DFT results

formula	symmetry	system	theory	work function φ [eV]
Ni$_2$MnGa(100) slab	I4/mmm	5.6-Å-thick slab	GGA-PBEsol	4.5
Ba$_3$CaMg(010) slab	Cmcm	12.1-Å-thick slab	r²SCAN	2.4
HfNiAuAl(10-10) slab	P-3m1	3.7-Å-thick slab	HSE	3.8
LaY$_5$Bi$_6$(010) slab	C2/m	6.7-Å-thick slab	r²SCAN	3.9
CaNiPN(100) slab	P4/nmm	9.0-Å-thick slab	r²SCAN	3.3
Y$_5$NiAu$_4$(110) slab	P4/mmm	7.5-Å-thick slab	HISS	3.3
Zr$_2$TiSi$_2$(100) slab	P4/mbm	6.8-Å-thick slab	HSE	3.5
PdNiAuIn2	P3m1	(11-20) surface, 4.3 Å film	r²SCAN	4.4
Ca6GaAl	-	(100) film, about 13 Å thick ({110} on the underlying tetragonal axes), with Cd for the outermost Al	GGA-PBEsol	2.9
Sc$_4$RhGa$_3$(110) slab	P4/mmm	7.0-Å-thick slab	HSEsol	4.0
CaPdNiP$_2$	-	(100) film, approximately 8 Å thick	HISS+SOC	4.0
FePd2O6	P-31m	sheet, 3 layers	LDA+U	7.5
CrMoCN(11-20) slab	P-3m1	4.1-Å-thick slab	HSE	4.2
Hf$_2$TiN$_3$(100) slab	P2$_1$/m	5.4-Å-thick slab	TM	4.0
Sc$_5$RhGa$_4$(110) slab	P4/mmm	4.7-Å-thick slab	GGA-PBEsol	3.6
Ti$_3$Ru(010) slab	Immm	8.9-Å-thick slab	GGA-PBEsol	4.5